| crystal | symmetry | case | theory | remark | result | observed |
|---|---|---|---|---|---|---|
| ZrTe | P-6m2 | uniaxial strain ∥ [11-20]: -0.75% | DFT (PBEsol) | - | lowest optical phonon at the zone centre (negative if imaginary) 207.8 cm⁻¹ | - |
| Pt4NbW3 | I4/mmm | - | r2SCAN meta-GGA | - | lowest optical phonon at the zone centre (negative if imaginary) 54.45 cm⁻¹ | - |
| pseudobrookite-type Al2TiO5 | - | (100) biaxial strain, ε = -0.75% | r2SCAN meta-GGA | - | lowest optical phonon at the zone centre (negative if imaginary) 178.2 cm⁻¹; mean electronic relative permittivity 3.848; long-wavelength refractive index (mean over directions) 1.962 | unstrained Al2TiO5 (orthorhombic, Cmcm): refractive index = 1.98 (at 589 nm, least principal value) |
| Hf3Si5 | P-62m | - | MACE-MPA-0 (machine-learned potential) | - | lowest optical phonon at the zone centre (negative if imaginary) 88.78 cm⁻¹ | - |
| CoCuAl2 | Cmme | - | PET-OMat-S (machine-learned potential) | - | lowest optical phonon at the zone centre (negative if imaginary) 108.3 cm⁻¹ | - |
| BiO2 | C2/c | - | HSE06 hybrid DFT | doubtful: this method may have relaxed the cell to another structure than the given one | lowest optical phonon at the zone centre (negative if imaginary) 60.28 cm⁻¹ | - |
| L12 TiCo3 | Pm-3m | (001) biaxial strain, ε = +0.75% | MEAM (force field) | - | lowest optical phonon at the zone centre (negative if imaginary) 170.3 cm⁻¹ | - |
| In2Ti2O7 | C2/m | -3% biaxial strain in the (001) plane, other dimensions held | CAM-B3LYP+SOC | - | lowest optical phonon at the zone centre (negative if imaginary) 86.09 cm⁻¹ | - |